Simulation summary

monoclinic ordered Ge₀.₅Si₂.₅N₄ [Pm, No. 6], (010) in-plane biaxial strain of +2.4%; GFN1-xTB (tight binding); mean atomic volume 12.0 Å³/atom
orthorhombic ordered Hf₀.₇₅Ti₀.₂₅Ge [Cmmm, No. 65]; AM05; mean atomic volume 18.7 Å³/atom
CdSiCS [P3m1]; DFT (PBE); mean atomic volume 16.0 Å³/atom
trigonal Fe₈CoNi₃ [P3̄m1, No. 164]; EAM (force field); mean atomic volume 11.4 Å³/atom